Computed values

Formula; Symmetry; System; Theory; Remark; Result
monoclinic hafnium oxide; P2_1/c; lanthanum incorporated on the hafnium sublattice complexed with fluorine incorporated on the oxygen sublattice, most favourable atomic arrangement for each defect charge; hybrid DFT (HSE06); "its two charges lie on unlike sites or axes; not checked against measurements"; "transition level above valence band (0/-2) 5.59 eV; pressure coefficient of the transition level's height above the valence band (0/-2) -1 meV/GPa; pressure coefficient of the transition level's depth below the conduction band (0/-2) 1 meV/GPa"
4H-silicon carbide; P6_3mc; oxygen interstitial complexed with the hydrogen interstitial, μ_tot(q = 0) = 1 μB, μ_tot(q = -1) = 0 μB, q = 0 in a metastable atomic configuration; DFT (r2SCAN); "one charge is never the lowest (negative U); this method missed its lab check"; "transition level above valence band (0/-1) 0.38 eV; transition level below conduction band (0/-1) 2.22 eV"
cubic scandium oxide; -; beryllium incorporated on the scandium sublattice, substitutional on Wyckoff letter d (multiplicity 24), surrounded by 6 oxygen atoms averaging 2.12 Å away; r²SCAN with HSE06 band edges + a polaron self-interaction correction; "a charge may not be stable; the host's gap may be too narrow; the carriers probably lie mostly on the host's atoms; this method missed its lab check"; "transition level above valence band (0/-1) 1.46 eV; transition level below conduction band (0/-1) 4.24 eV"
Si (silicon); -; fluorine interstitial complexed with a substitutional selenium atom, spin-polarized, total moment 0 μB at charge state +1 and 1 μB at charge state 0; DD-r²SCAN; it has rearranged away from the named sites; "transition level above valence band (+1/0) 1.02 eV; transition level below conduction band (+1/0) 0.13 eV"
HfZrO4; P21; Li on Zr's site, an ordered alloy; DD-RSH-CAM; -; "transition level above valence band (+2/+1) 1.67 eV; transition level below conduction band (+2/+1) 5.05 eV; transition level above valence band (+1/-1) 2.03 eV; transition level below conduction band (+1/-1) 4.69 eV; transition level above valence band (-1/-3) 2.41 eV; transition level below conduction band (-1/-3) 4.32 eV"
GaN (gallium nitride); -; nitrogen self-interstitial complexed with the hydrogen interstitial, spin-polarized, total moment 1 μB at charge state +1 and 0 μB at charge state 0; DD-r²SCAN; -; "transition level above valence band (+1/0) 2.00 eV; transition level below conduction band (+1/0) 1.69 eV"
Cu2O (cuprous oxide); Pn-3m; nitrogen incorporated on the oxygen sublattice complexed with nitrogen incorporated on the oxygen sublattice, most favourable atomic arrangement for each defect charge; DD-r²SCAN; "the spin is unsure; not checked against measurements"; "transition level above valence band (+1/0) 0.11 eV; pressure coefficient of the transition level's height above the valence band (+1/0) -1 meV/GPa; pressure coefficient of the transition level's depth below the conduction band (+1/0) 21 meV/GPa"
cubic indium oxide; -; hydrogen interstitial complexed with nitrogen incorporated on the oxygen sublattice, μ_tot(q = +3) = 1 μB, μ_tot(q = +2) = 0 μB, q = +2 in a metastable atomic configuration; DD-r²SCAN; "it has rearranged away from the named sites; one charge is never the lowest (negative U); the pair isn't bound at some charges"; "transition level above valence band (+3/+2) 1.83 eV; transition level below conduction band (+3/+2) 1.69 eV"
sapphire (alumina); -; arsenic incorporated on the oxygen sublattice; hybrid DFT (HSE06); "an unsure finite-size correction; the host's gap may be too narrow; not checked against measurements"; "transition level above valence band (+5/+4) 2.25 eV; transition level below conduction band (+5/+4) 5.87 eV"
wurtzite AlN; P63mc; Ge on Al's site next to Ge on Al's site, in its lowest form at each charge; DFT (r2SCAN); "the pair may not be bound; not checked against measurements"; "transition level above valence band (+2/0) 3.53 eV; pressure coefficient of the transition level's height above the valence band (+2/0) 22 meV/GPa; pressure coefficient of the transition level's depth below the conduction band (+2/0) 20 meV/GPa"
alpha-quartz silica; P3_221; hydrogen interstitial complexed with phosphorus incorporated on the silicon sublattice, spin-polarized, total moment 0 μB at charge state +2 and 1 μB at charge state +1; DD-r²SCAN; "it has rearranged away from the named sites; one charge is never the lowest (negative U); the pair isn't bound at some charges"; "transition level above valence band (+2/+1) 5.43 eV; transition level below conduction band (+2/+1) 5.15 eV"
B4C (boron carbide); Cm; potassium interstitial; G0W0 from r²SCAN + r²SCAN relaxation energies; "a lower state may be missing; the carriers may be the host's own; the host's gap may be too narrow; not converged with the cell's size; not checked against measurements"; transition level above valence band (+1/0) 2.62 eV
YAG (YAG); -; calcium incorporated on the yttrium sublattice; r²SCAN with HSE06 band edges + a polaron self-interaction correction; "the host's gap may be too narrow; this method missed its lab check"; "transition level above valence band (0/-1) 1.36 eV; transition level below conduction band (0/-1) 4.89 eV"
monoclinic arsenic triselenide; P2_1/c; barium incorporated on the arsenic sublattice, 4e Wyckoff site, 3 Se neighbours, mean distance 2.42 Å; r²SCAN+rVV10 with HSE06 band edges; this method missed its lab check; "transition level above valence band (+1/-1) 0.84 eV; transition level below conduction band (+1/-1) 1.15 eV"
zircon-type hafnium silicate; -; palladium incorporated on the silicon sublattice; r²SCAN with HSE06 band edges; "less sure for a partly filled d or f shell; the carriers may be the host's own; a charge may not be stable; the host's gap may be too narrow"; "transition level above valence band (+2/+1) 0.38 eV; transition level below conduction band (+2/+1) 6.86 eV"